r2SCAN meta-GGA run on ScHf2Al9 (space group P4/mmm), Ga substituting for Al (site 4 of 4), 1 in 36 finished: density of states within about 0.4 eV of the Fermi level = 0.346 states/eV per atom
DFT (PBEsol) run on Fe3B2 (space group Immm, #71) finished: density of states within about 0.4 eV of the Fermi level = 0.783 states/eV per atom, spin polarisation near the Fermi level = -30.79 %, largest spin moment on one atom = 1.773 μB
DFT (PBEsol) run on PtPdAgAl (space group P4mm, #99) finished: density of states within about 0.4 eV of the Fermi level = 0.265 states/eV per atom
BEEF-vdW run on PbO2 (space group Pnma, #62), niobium-for-lead substitution (Nb_Pb), 12.5% Nb doping finished: density of states within about 0.4 eV of the Fermi level = 0.090 states/eV per atom
MS-PBEl run on B20 PtAl (space group P2_13, #198), vanadium-for-aluminum substitution, 1/32 substitution finished: density of states within about 0.4 eV of the Fermi level = 0.187 states/eV per atom
BEEF-vdW run on Ti2Ag (space group I4/mmm, #139), gold-for-titanium substitution (Au_Ti), 1/18 substitution finished: density of states within about 0.4 eV of the Fermi level = 0.894 states/eV per atom
DFT (PBEsol) run on MgLaZnIn2 (space group I-4m2, #119), neutral zinc vacancy (V_Zn), calculated in a cell of 25 atoms finished: density of states within about 0.4 eV of the Fermi level = 0.477 states/eV per atom
HSE06 hybrid DFT run on IrNi3Ge2 (space group Pmc2_1, #26), silicon-for-germanium substitution (Si_Ge) (next to 4 Ir and 5 Ni), 1/8 substitution finished: density of states within about 0.4 eV of the Fermi level = 0.214 states/eV per atom
optB88-vdW run on PdAu2Zn5 (space group C2/m, #12), platinum-for-palladium substitution (Pt_Pd), 1/4 substitution finished: density of states within about 0.4 eV of the Fermi level = 0.234 states/eV per atom
r2SCAN meta-GGA run on Sr3MnN3 (space group P63/m), S substituting for N, 1 in 12 finished: density of states within about 0.4 eV of the Fermi level = 0.334 states/eV per atom, spin polarisation near the Fermi level = 72.35 %, net spin moment of the cell = 8.984 μB, largest spin moment on one atom = 1.869 μB
r²SCAN+SOC run on Ca2Pt3AlGe4 (space group P-4m2, #115), neutral hydrogen interstitial (H_i), calculated in a cell of 30 atoms finished: density of states within about 0.4 eV of the Fermi level = 0.345 states/eV per atom
DFT (PBEsol) run on HfNb2IrO8 (space group Cmmm) finished: density of states within about 0.4 eV of the Fermi level = 0.143 states/eV per atom
HSE06 hybrid DFT run on MgTi4S8 (space group R-3m), Cl substituting for S (3-fold site), 1 in 32 finished: density of states within about 0.4 eV of the Fermi level = 0.314 states/eV per atom
HSE06 hybrid DFT run on V6IrGe (space group Pm-3, #200), zinc-for-germanium substitution (Zn_Ge), 1/4 substitution finished: density of states within about 0.4 eV of the Fermi level = 0.638 states/eV per atom
mBEEF run on Ta2Nb3CN4 (space group P-6m2) finished: density of states within about 0.4 eV of the Fermi level = 0.298 states/eV per atom
DFT (PBEsol) run on MgScHfFe (space group P4mm, #99) finished: density of states within about 0.4 eV of the Fermi level = 0.833 states/eV per atom